| Crystal | Space group | System | Method | Result |
|---|---|---|---|---|
| SiSb | C2/m, no. 12 | temperature: 300 | Boltzmann equation in PET-MAD, on a structure that the potential relaxed and DFT didn't | MLIP-BTE ⟨κ_lat⟩ at 300 K 14.32 W m-1 K-1; largest eigenvalue of the κl tensor at 300 K (MLIP + BTE) 30.48 W m-1 K-1; κL along the lowest-κ direction at 300 K (MLIP, BTE) 0.68 W m-1 K-1; ratio of κL along the most conductive direction to that along the least conductive at 300 K (Boltzmann transport, ML interatomic potential) 44.65; directionally averaged lattice thermal conductivity κL of the isotopically pure crystal at 300 K from the phonon BTE with an ML potential 14.64 W m-1 K-1; mean frequency-normalised phonon linewidth at 300 K from MLIP-based Boltzmann transport 0.40 % |
| Ba3HfTa4O15 | Pc, no. 7 | - | DFT-r2SCAN | modulus of rigidity (G) 86 GPa; Young modulus 219 GPa |
| NaAu4Ga2(10-2) slab | P21/c, no. 14 | - | DFT-r2SCAN | surface formation energy 0.74 J/m² |
| Tb2Fe14Ga3C2 | C2/m, no. 12 | - | DFT-r2SCAN | modulus of rigidity (G) 69 GPa; Young modulus 176 GPa |
| Ca2YO3 | Immm, no. 71 | - | DFT-PBEsol | electron-phonon resistivity at 300 K along the direction of highest conductivity 17.73 micro-ohm cm; ρ_max/ρ_min over crystal directions 1.12; phonon-limited electrical resistivity at 77 K from the Ziman formula 1.07 micro-ohm cm; phonon-limited temperature coefficient of resistivity α (300 K) 0.437 % per K; Drude relaxation time at 300 K 11.4 fs; PBEsol plasma energy 4.79 eV |
| KCdAs(001) slab | P4/nmm, no. 129 | - | DFT-r2SCAN | E_vac − E_VBM 1.91 eV |
| Nb2VC2 | C2/m, no. 12 | - | r2SCAN with the coupling to phonons | electronic heat capacity coefficient γel (r2SCAN functional) 6.42 mJ/(mol K²) |
| LaCuOTe | P4/nmm, no. 129 | - | DFT-HSE06 | smallest HSE06 direct gap between the first and second conduction bands near the band edge (up to 5 eV) 0.46 eV; HSE06 density-of-states mass max(mde, mdh) 0.543 mₑ |